First-principles data

r2SCAN with HSE06 band edges run on monoclinic Ca2V2O7 (space group C2/m, monoclinic), vanadium on the calcium site finished: number of unpaired electrons in the +3 charge state = 0.00, number of unpaired electrons in the +2 charge state = 1, number of unpaired electrons in the +1 charge state = 2, number of unpaired electrons in the 0 charge state = 3
r2SCAN with HSE06 band edges run on hexagonal CrSi2, substitutional antimony on the silicon site (remark: further charges may be stable) finished: number of unpaired electrons in the +1 charge state = 0.00, number of unpaired electrons in the 0 charge state = 1